## R-3m MgB9N(0001) on C2/c Ta2O5(100)
r2SCAN+rVV10 results
work of separation: 1.48 J/m²
shortest distance across: 1.42 Å
interface dipole: -0.934 eV

## W(110) on a ZnAl2O4(001) (spinel structure) substrate
r2SCAN+rVV10 results
remark: this method failed a lab check: a work of adhesion's change between two substrates
work of separation: 1.22 J/m²
work of adhesion (at most twice the metal's surface energy): 1.22 J/m²
contact angle: 134 degrees

## orthorhombic ScAlO3(001) on trigonal Hf2N2S(01-11)
r2SCAN+rVV10 results
work of separation: 1.23 J/m²
shortest distance across: 2.07 Å
interface dipole: -0.393 eV

## Cmcm YGe(010) on Im-3m W(110), fit 2
r2SCAN+rVV10 results
work of separation: 3.60 J/m²
shortest distance across: 2.50 Å
contact potential: -0.651 eV

## tetragonal NbPd3(001) on cubic FeCo(110)
r2SCAN+rVV10 results
work of separation: 4.65 J/m²
shortest distance across: 2.49 Å
contact potential: -0.228 eV

## monoclinic Ba2TiO4(010) on orthorhombic MgB7(001)
r2SCAN+rVV10 results
work of separation: 1.56 J/m²
shortest distance across: 1.44 Å
interface dipole: -2.75 eV

## cubic LiCl(100) on cubic ZnS(100)
r2SCAN+rVV10 results
work of separation: 0.304 J/m²
shortest distance across: 2.50 Å
interface dipole: -1.15 eV

## cubic Al(110) on cubic V3Si(110), fit 4
r2SCAN+rVV10 results
work of separation: 4.46 J/m²
shortest distance across: 2.51 Å
contact potential: 0.0851 eV

## rhombohedral KLaS2(0001) on orthorhombic Bi2O2S(110)
r2SCAN+rVV10 results
work of separation: 0.376 J/m²
shortest distance across: 2.62 Å
interface dipole: -1.54 eV

## cubic TaIr3(110) on orthorhombic GdScO3(100)
r2SCAN+rVV10 results
remark: this method failed a lab check: work of separation
work of separation: 2.69 J/m²

## Pnma ScAlO3(100) on F-43m GaAs(110)
r2SCAN+rVV10 results
work of separation: 0.518 J/m²
shortest distance across: 2.00 Å
interface dipole: -0.861 eV

## Pnma PdSi(111) on Fm-3m TaN(100)
r2SCAN+rVV10 results
work of separation: 2.05 J/m²
shortest distance across: 2.57 Å
contact potential: 1.77 eV